Simulation summary

Within DFT-r2SCAN, (Mg, Zr)-codoped AlN in the rocksalt structure (8.33% and 8.33% of cation sites, respectively) (zero stress, one Al40Mg4Zr4N48 special quasirandom structure (SQS)) (remark: not checked against measurements) is found to have a lattice parameter a of 4.130 Å.

Within r²SCAN+rVV10, Zn and Si co-doped wurtzite AlN (16.7% and 16.7% of cation sites, respectively) ((0001) thin film under -3% biaxial strain, one quasirandom Al32Zn8Si8N48 supercell, monodomain state) (remark: this method missed its lab check) is found to have a d33,f (clamped film, out-of-plane) of 1.60 pm/V.

a single Cu adatom on two layers of pseudomorphic Al on Ru(0001) was studied in r²SCAN+rVV10 (remark: not checked against measurements; the adatom is metastable, as it's lower once it enters or rearranges the surface; the added element's arrangement is assumed), where its lowest hopping diffusion barrier equals 0.018 eV and its barrier for replacement of a surface-layer atom by the adatom (exchange process) equals 0.000 eV.

Within binary-encounter-Bethe (BEB) theory on Hartree-Fock orbitals with an ωB97M-V threshold, gaseous GaMe2(CH2SiMe3) (name: dimethyl(trimethylsilylmethyl)gallium) (remark: not checked against measurements) is found to have a peak total electron-impact ionisation cross-section of 23.5 Å² and an electron energy at the peak of the ionisation cross section of 72 eV.

Within scalar-relativistic r²SCAN, an isolated pair of neutral Ag and Hg atoms (lowest electronic state found, the interaction energy over the bare nuclei's repulsion) (remark: not checked against measurements) is found to have an interatomic screening function at 2.6 Å separation of -1.79e-05.

V_O in amorphous In-Ga-Zn-O (In:Ga:Zn = 1:3:6 at. ratio) (E_F at CBM, ½O2 as reference state, 154-atom structure no. 6) was studied in DFT-r2SCAN (remark: a learned potential made the glass; not checked against measurements), where its defect formation energy at the lowest-energy site, q = +2 equals 2.03 eV and its defect formation energy at the lowest-energy site, q = 0 equals 2.59 eV.

the Sc-Ru-In compound Sc2RuIn (P4/mmm, No. 123) (single-crystalline, (101) top surface, I ∥ [010], specularity parameter p = 0 at all surfaces) was studied in r²SCAN + a Boltzmann size-effect model (remark: not checked against measurements; its bulk resistivity comes from a calculation that missed its lab check), where its ρ_film (5 nm, 295 K) equals 28.3 uOhm cm, its ρ_film (10 nm, 295 K) equals 23.6 uOhm cm and its ρ_film (20 nm, 295 K) equals 20.8 uOhm cm.

Within r²SCAN with HSE06 band edges + a hydrogenic model with r²SCAN's band mass, Si on In's site in InAl7N8 (Cm) (an ordered alloy, with chemical potentials relative to the elements of -2.71 eV for Si and 0 eV for In) (remark: not checked against measurements) is found to have an energy of formation for net charge 0 with the electron chemical potential at the VBM of 1.29 eV.

An O atom (bonded to N, and to Ta of the surface) of intact adsorbed N2O on uncovered, distorted (100) face of TaN in its cubic phase (surface concentration Γ = 0.65 nm⁻²) was studied in PBEsol ΔSCF on r²SCAN+rVV10 geometries (remark: its lab check passed, but had no case like this; the thin slab distorts; the surface is metastable, as it has a lower form; the slab is probably too thin, so it may be 0.4 eV off; at best metastable, as a reacted form is lower), where its O 1s core-level binding energy (CLBE, Fermi-level reference, aligned to one measured peak) equals 530.98 eV.

Within DFT-r2SCAN, an H atom (neighbours Zn at 1.69 Å (which has 3 O), In at 1.87 Å (4 O); nearest O at 2.77 and 2.78 Å) at an O vacancy holding two H (charge +2; as one H on metal and a hydroxyl; the missing O was bonded to 2 In and 2 Zn; nearest metals Zn at 2.0 Å, In at 2.1 Å, In at 2.6 Å, Zn at 3.0 Å and Zn at 3.0 Å) in In-Zn-O in the amorphous phase (In:Zn at. ratio 1:2) (remark: such values missed their lab check, which had only other elements; a learned potential made the glass) is found to have a ²H quadrupole coupling constant C_Q of 0.058 MHz and a η_Q of 0.37.

A H–O defect pair (H_i–O_i) in hexagonal lanthanum sesquioxide (charge 0, spin 1/2, about Cs symmetry, nucleus: O with 4 La at 2.35 to 2.50 Å, 2.7 Å from the atom with the most spin) was studied in DD-PBE0 on HSE06 geometries (remark: this charge is never the stable one), where its isotropic part of the ¹⁷O hyperfine tensor equals -2.33 MHz, its oxygen-17 anisotropic hyperfine constant b, defined by A∥ = a + 2b equals -2.90 MHz, its ¹⁷O quadrupolar coupling constant C_Q equals -1.00 MHz and its Voronoi spin population of the atom equals 0.015 electrons.

moly disilicide (I4/mmm, No. 139) (C11b structure, (001)[100] shear, all other stress components relaxed) was studied in DFT-r2SCAN, where its elastic strain energy per atom at a shear strain of 28% equals 570.4 meV atom⁻¹.